Computed values

Zr2Pd7 in C2/m, No. 12; MACE-MPA-0 (machine-learned potential); arithmetic mean of the Voigt and Reuss shear moduli 46.57 GPa; Young's modulus E in the Hill approximation 127.4 GPa; Hill-averaged Poisson ratio 0.367; polycrystalline longitudinal sound velocity 4.703 km/s; polycrystalline transverse sound velocity 2.152 km/s; θ_D from the mean sound velocity 280.8 K
CuNb13O33 in C2/m, No. 12, ε_biax = +4.5% in the (100) plane; CAM-B3LYP (remark: doubtful: the k-mesh, or the interpolation on it, may be too coarse); computed minimum direct band gap 6.118 eV
Fe3Ni2 in P4/mmm, No. 123, +1.6% [100] uniaxial strain; r²SCAN; electronic DOS in a window of about ±0.2 eV centered on the Fermi energy 0.662 states/eV per atom; spin polarization P close to the Fermi level -60.42 %; highest spin moment of any atom 2.963 μ_B; energy relative to the unstrained structure 2.094 meV atom⁻¹; uniaxial stress (tension positive) 3.264 GPa [observed: unstrained Fe0.6Ni0.4 (alloy, Fm-3m): ordered moment 2.44 μB (polycrystal, for Fe, 298 K, disordered, neutron scattering)]
Ru2PtNiN in P4/mmm, No. 123, pressure: 10 GPa; SevenNet-0 (machine-learned potential); elastic constant C11 502.4 GPa; elastic constant C12 304.3 GPa; elastic constant C13 216.1 GPa; elastic constant C33 380.6 GPa; elastic constant C44 2.13 GPa